First-principles data

At the DFT-r2SCAN level, a (101) slab of lanthanum copper oxytelluride (LaCuOTe) (#129) (La termination above CuO, from the bulk band edges) shows a CBM depth below vacuum of 1.32 eV.
At the r2SCAN+U level, a Ge1 Mn1 Na2 O4(010) slab (#7) (NaMnO termination above O, O and Ge, from the bulk band edges) shows a CBM depth below vacuum of 2.41 eV.
According to DFT-HSE06, a Bi1 La1 O4(11-1) slab (#15) (O termination above Bi, from the bulk band edges) has a CBM depth below vacuum of 5.62 eV.
According to DFT-r2SCAN, a Ba3 O9 Sc4(01-12) slab (#148) (BaO termination above O, from the bulk band edges) has a CBM depth below vacuum of 0.17 eV.
At the DFT-HSE06 level, the (100) surface of Ba3Sb2O (Pbam) (ending in Ba over Sb, from the bulk band edges) shows a CBM depth below vacuum of 1.69 eV.
At the DFT-HSE06 level, a (10-10) slab of potassium scandium double molybdate (KScMo2O8) (#164) (O (out of MoO2) termination above MoO (out of MoO2) and 2 O, from the bulk band edges) shows a CBM depth below vacuum of 5.05 eV.
At the DFT-r2SCAN level, a Mg1 S2 Zn1(110) slab (#33) (MgS termination above ZnS, from the bulk band edges) shows a CBM depth below vacuum of 2.96 eV.
According to DFT-r2SCAN, a double perovskite Sr2GdSbO6(10-1) slab (O termination above O and O, from the bulk band edges) has a CBM depth below vacuum of 1.50 eV.
At the DFT-r2SCAN level, a Ca6 Mn1 N5(10-12) slab (#193) (Ca termination above N, from the bulk band edges) shows a CBM depth below vacuum of 1.07 eV.
At the DFT-r2SCAN level, a (101) slab of disodium tetrachloropalladate (Na2PdCl4) (#130) (Cl termination above Cl, from the bulk band edges) shows a CBM depth below vacuum of 4.87 eV.
According to DFT-HSE06, a (001) slab of barium digermanate (BaGe2O5) (#64) (Ba termination above 2 O, from the bulk band edges) has a CBM depth below vacuum of 1.90 eV.
At the DFT-HSE06 level, the (100) surface of CuSnIrS4 (Imma) (ending in S over CuIrS2, from the bulk band edges) shows a CBM depth below vacuum of 4.83 eV.
According to DFT-r2SCAN, a F1 Mn1 Sb1 Sr1(100) slab (#129) (F1 Mn1 Sb1 Sr1 termination above F1 Mn1 Sb1 Sr1, from the bulk band edges) has a CBM depth below vacuum of 2.71 eV.
According to DFT-HSE06, a Cu2 Lu2 O5(100) slab (#33) (a half-occupied layer of O termination above Cu, Lu, a half-occupied layer of O, O, 2 O, Lu, Cu, Cu, Lu, 2 O, O, 2 O, Lu, Cu, Cu, Lu, 2 O, O, 2 O, Lu, Cu, Cu, Lu, 2 O and O, from the bulk band edges) has a CBM depth below vacuum of 3.12 eV.
According to DFT-HSE06, a K3 Sb1 Se3(110) slab (#198) (Se termination above K, from the bulk band edges) has a CBM depth below vacuum of 2.31 eV.
At the DFT-r2SCAN level, a Ba1 O6 Ti1 U1(001) slab (#14) (O termination above TiO, from the bulk band edges) shows a CBM depth below vacuum of 4.02 eV.
At the DFT-HSE06 level, a H6 Mg1 O16 S4(001) slab (#14) (O termination above HO (out of HO2), H (out of HO2), O, O, a half-occupied layer of S, HO, 2 O (out of HO2), O (out of HO2) and Mg, from the bulk band edges) shows a CBM depth below vacuum of 1.23 eV.
According to DFT-r2SCAN, a Ca1 F1 S2 Sc1(111) slab (#129) (Ca termination above S, from the bulk band edges) has a CBM depth below vacuum of 4.84 eV.
At the DFT-r2SCAN level, a Cl1 O8 Si2 Y3(010) slab (#62) (a half-occupied layer of YCl termination above O, from the bulk band edges) shows a CBM depth below vacuum of 1.15 eV.
At the DFT-r2SCAN level, a Ca1 Nb1 O4(110) slab (#2) (O termination above O and CaNb, from the bulk band edges) shows a CBM depth below vacuum of 2.90 eV.
At the r2SCAN+U level, a Bi3 Fe1 O6(110) slab (#36) (O termination above Bi, O and Fe, from the bulk band edges) shows a CBM depth below vacuum of 3.20 eV.
According to DFT-HSE06, a (110) slab of YAM (yttrium aluminium monoclinic) (O (out of 3 O) termination above Y, 2 O (out of 3 O) and O, from the bulk band edges) has a CBM depth below vacuum of 0.83 eV.
According to DFT-HSE06, an Al1 N3 Sr3(10-1) slab (#14) (2 Sr termination above SrAl, from the bulk band edges) has a CBM depth below vacuum of -0.74 eV.
According to DFT-HSE06, an Al2 As1 Sb1(100) slab (#115) (AlAs termination above AlSb, from the bulk band edges) has a CBM depth below vacuum of 3.91 eV.
According to DFT-r2SCAN, a double perovskite barium magnesium tungstate(111) slab (a half-occupied layer of Mg termination above BaO3, from the bulk band edges) has a CBM depth below vacuum of 0.88 eV.
According to DFT-HSE06, a C4H14F2N2O10P2U2(100) slab (#2) (O termination above a half-occupied layer of F and H, from the bulk band edges) has a CBM depth below vacuum of 4.04 eV.
According to DFT-HSE06, a Ruddlesden-Popper dicalcium manganate(001) slab (#142) (O termination above Ca, from the bulk band edges) has a CBM depth below vacuum of 2.40 eV.
According to r2SCAN+U, a Ca4 Ni1 O6(01-12) slab (#167) (a half-occupied layer of Ca termination above O, from the bulk band edges) has a CBM depth below vacuum of 1.05 eV.
According to DFT-HSE06, a Bi1 Ca1 F1 S2(112) slab (#129) (S (out of CaS) termination above Bi, a half-occupied layer of F, S, Ca (out of CaS) and CaS, from the bulk band edges) has a CBM depth below vacuum of 4.02 eV.
At the DFT-r2SCAN level, the (100) surface of B2SeS2 (I41md) (ending in B (out of BS) over S (out of BS) and B2Se2S2, from the bulk band edges) shows a CBM depth below vacuum of 3.70 eV.
According to DFT-r2SCAN, an As2 Ca1 Ga2(0001) slab (#194) (Ga termination above As, from the bulk band edges) has a CBM depth below vacuum of 3.81 eV.
According to DFT-HSE06, a calcium monoaluminate-II(001) slab (O termination above 2 O, from the bulk band edges) has a CBM depth below vacuum of 1.65 eV.